Computed values

| Formula | Symmetry | Theory | Result |
|---|---|---|---|
| Zr₂AuIn | P4/mmm, no. 123 | r2SCAN meta-GGA | energy of formation -0.49 eV/atom |
| Fr₂Rb₃IO₆ | C2/m, no. 12 | r2SCAN shifted to the HSE06 gap | refractive index at 589 nm (nearly perpendicular to the bc plane) 1.79; refractive index at 589 nm (along b) 1.81; refractive index at 589 nm (at 4° from c) 1.82 |
| C₁₁H₁₆Cl₂N₂OPdS | P1̄, no. 2 | r2SCAN+rVV10 | field gradient Vzz (O) -18.9 ×10²¹ V/m²; field gradient's asymmetry (O) 0.83; quadrupole coupling size (O) 11.7 MHz; highest NQR line (O) 3.18 MHz; field gradient Vzz (S) -15.9 ×10²¹ V/m²; field gradient's asymmetry (S) 0.78 |
| Sr₅Bi₂O₂ | P4/mmm, no. 123 | r2SCAN+rVV10 | nearest neighbours (Sr–O) 2.41 Å; nearest neighbours (Sr–Bi) 3.36 Å |
| Mn3Cr(PO4)6 | R3 | r2SCAN+U | field gradient Vzz (Cr) -0.30 ×10²¹ V/m²; field gradient's asymmetry (Cr) 0.00; quadrupole coupling size (Cr) 1.07 MHz; highest NQR line (Cr) 0.537 MHz |
| Nb₂V₃Ru | R3̄m, no. 166 | r2SCAN meta-GGA | electrons per atom (filled shells, Nb 4d) 4.2; band centre from the Fermi level (filled shells, Nb 4d) -2.14 eV; electrons per atom (filled shells, V 3d) 3.9; band centre from the Fermi level (filled shells, V 3d) -1.87 eV; electrons per atom (filled shells, Ru 4d) 7.2; band centre from the Fermi level (filled shells, Ru 4d) -3.44 eV |
| Ba₃PaRu₂O₉ | P3̄m1, no. 164 | r2SCAN meta-GGA | nearest neighbours (Ru–O) 2.03 Å; nearest neighbours (Pa–O) 2.16 Å; nearest neighbours (Ba–O) 2.79 Å |
| BaSr₃Co₄O₁₂ | P1, no. 1 | r2SCAN+U | nearest neighbours (Co–O) 1.82 Å; nearest neighbours (Sr–O) 2.52 Å; nearest neighbours (Ba–O) 2.68 Å |